{"formula": "LaAc₄N₅", "sg": "I4, No. 79", "xc": "DFT (r2SCAN)", "mean La Bader volume [Å³]": 21.0, "mean Ac Bader volume [Å³]": 23.8, "mean N Bader volume [Å³]": 18.6}
{"formula": "Cs₃HF₂", "sg": "P3̄m1, No. 164", "xc": "r²SCAN+rVV10", "mean Cs Bader volume [Å³]": 37.3, "mean H Bader volume [Å³]": 18.7, "mean F Bader volume [Å³]": 17.7}